Calculated properties

BNH2 (P3m1) was studied in HSE, where its calculated minimum direct energy gap equals 7.25 eV.
CsLiMoO4 (#216) was studied in r²SCAN+rVV10, where its ρ_calc equals 3.40 g/cm3 and its E_coh equals 5.15 eV atom⁻¹.
Rb3BrF2 (Immm) was studied in r²SCAN, with polar phonons by Feynman's polaron, where its large-polaron mass m_pol (electrons) equals 1.433 m0.
Within r²SCAN+rVV10, averaged at 300 K, Cs2TlAsI6 (#148) is found to have an avg. m_h* of 0.11 m0.